{"compound": "(10-11)-oriented ScPt3Ga3 surface", "space_group": "R-3", "system": "film 11.0 angstroms in thickness", "method": "HSE06 hybrid DFT", "vacuum work function [eV]": 4.3}